compound; space group; case; functional; remark; result; experimental value
Fe; Cmcm; -; PBEsol; doubtful; "lattice parameter a 2.429 Å; unit-cell parameter b 4.205 Å; unit cell dimension c 3.836 Å; ρ 9.470 g/cm³; ⟨d_NN⟩ 2.375 Å; average bond length from Fe to its 12 closest atoms 2.402 Å"; Fe (Im-3m): density = 7870 kg/m³ (at STP)
RbMgBO₃; P6₃/mmc, No. 194; -; r2SCAN; -; "lattice parameter a 5.333 Å; unit cell dimension c 5.655 Å"; -
GeSe₂; Fdd2, No. 43; (010) slab, film thickness 16.1 Å; PW91; doubtful: it includes the strain energy of another functional's geometry; E_surf 0.2 J/m²; -
β-tin Si; I4₁/amd, No. 141; (110) slab, film thickness 21.9 Å; rSCAN; -; E_vac − E_F 4.9 eV; Si (Fd-3m): work function = 4.7 eV (single crystal, (110) face, clean reconstructed surface)
NiAgCu4; Cm; -; RPBE; -; cell volume per atom 13 A^3/atom; -
GeSi₂C₂Sn; P3m1, No. 156; neutral vacant germanium site (site 1 of 2), 48-atom supercell, elemental reference states; r2SCAN; -; ΔE_f 0.1 eV; -
Zn₂Al₃; Immm, No. 71; (010) slab, film thickness 21.3 Å; PBE+D3; -; density of states N(E) averaged over approximately E_F ± 0.2 eV 0.353 states/eV per atom; -
NbWS₄; P6̄m2, No. 187; substitutional antimony impurity at the niobium site, 1 out of 4; optB88-vdW; -; density of states N(E) averaged over approximately E_F ± 0.4 eV 0.245 states/eV per atom; -
yuanjiangite (AuSn); -; (101̄0) slab, film thickness 3.8 Å; PBEsol; -; E_surf 0.6 J/m²; -
WAl₄; P1, No. 1; substitutional cadmium impurity at the aluminum site (site 7 of 7), 1 out of 24; PBE; -; substitution energy 1.2 eV; -
SrCaF₄; P4/mmm, No. 123; (101) slab, film thickness 6.5 Å; PBEsol; -; "⟨d_NN⟩ 2.367 Å; slab thickness between the outermost nuclei 4.858 Å; shortest interatomic distance 2.327 Å"; -
cuprite Cu₂O; -; substitutional phosphorus impurity at the oxygen site, 1 out of 8; r²SCAN+D3(BJ); doubtful; M_tot per cell 0.971 μ_B; -
YGa2Sc9N12; C2/m; -; MACE-MPA-0+D3(BJ) (machine-learned potential); -; "Voigt–Reuss–Hill shear modulus 139.1 GPa; isotropic Young's modulus in the Voigt–Reuss–Hill (VRH) scheme 341.2 GPa; max. Γ phonon freq. (computed cell) 678.5 cm⁻¹; alloy formation enthalpy from the Cmmm parent compounds YSc₃N₄ and GaSc₃N₄ 17.48 meV/atom; ν_VRH 0.226; longitudinal sound velocity v_l (polycrystalline) 8.919 km/s"; -
NaAgLi₂H₈N₄; C2, No. 5; -; revPBE; doubtful: it includes the strain energy of another functional's geometry; enthalpy of formation -0.2 eV/atom; -
TiMoSi2; P21/m; -; PET-OMat-S (machine-learned potential); doubtful: it relaxed to a cell whose proportions differ from the given one's by over 8%; cell volume per atom 14 A^3/atom; -
zinc-blende CdTe; F-43m; -; RPBE; -; theoretical E_gap 0.8 eV; band gap = 1.47 eV (direct)